[r2SCAN] cubic Pd5Cu5B2 (F-43m, cubic), r²SCAN geometry: Fermi velocity averaged over the Fermi surface = 4.39 ×10⁵ m/s
[LAK] hexagonal LaPd2Al3 (P6/mmm, hexagonal), r²SCAN geometry: Fermi velocity averaged over the Fermi surface = 7.59 ×10⁵ m/s
[r2SCAN] LuPtGa (Pnma), r2SCAN structure, axes b < a < c: Fermi velocity averaged over the Fermi surface = 6.02 ×10⁵ m/s
[HSE06] TlCu2S2 (I4/mmm), r2SCAN structure: Fermi velocity averaged over the Fermi surface = 4.85 ×10⁵ m/s
[PBEsol] orthorhombic SrAl2 (Imma, orthorhombic), geometry optimized at the r²SCAN level, axis convention a < c < b: Fermi velocity averaged over the Fermi surface = 5.78 ×10⁵ m/s
[r²SCAN+SOC] tetragonal Nb4CoP (P4/mcc, tetragonal), r²SCAN geometry: Fermi velocity averaged over the Fermi surface = 2.26 ×10⁵ m/s
[HSE06] B2 YMg (Pm-3m, cubic), r²SCAN geometry: Fermi velocity averaged over the Fermi surface = 5.13 ×10⁵ m/s
[HSE06] Mg3Hg (R32), r2SCAN structure: Fermi velocity averaged over the Fermi surface = 8.04 ×10⁵ m/s
[PBEsol] monoclinic Zr2NiP (P21/m, monoclinic), r2SCAN-optimized geometry with lattice parameters b < a < c: Fermi velocity averaged over the Fermi surface = 3.27 ×10⁵ m/s
[r2SCAN] orthorhombic TiRuSi (Pnma, orthorhombic), r2SCAN-optimized geometry with lattice parameters b < a < c: Fermi velocity averaged over the Fermi surface = 2.32 ×10⁵ m/s
[LAK] Pt3Al (I4/mcm), r2SCAN structure (remark: the lattice has imaginary phonons at 295 K in one or more functionals): Fermi velocity averaged over the Fermi surface = 5.03 ×10⁵ m/s
[HSE06] Ni3N (P6322), r2SCAN structure: Fermi velocity averaged over the Fermi surface = 4.47 ×10⁵ m/s
[r2SCAN] hexagonal KSn2 (P63/mmc, hexagonal), r²SCAN geometry: Fermi velocity averaged over the Fermi surface = 8.82 ×10⁵ m/s
[r²SCAN+SOC] Li2CuSn2 (I41/amd), r2SCAN structure: Fermi velocity averaged over the Fermi surface = 8.64 ×10⁵ m/s
[LAK] rhombohedral Lu3Pd4 (R-3, rhombohedral), r²SCAN geometry: Fermi velocity averaged over the Fermi surface = 5.20 ×10⁵ m/s
[PBEsol] hexagonal Zr5Pt3 (P63/mcm, hexagonal), r²SCAN geometry: Fermi velocity averaged over the Fermi surface = 2.55 ×10⁵ m/s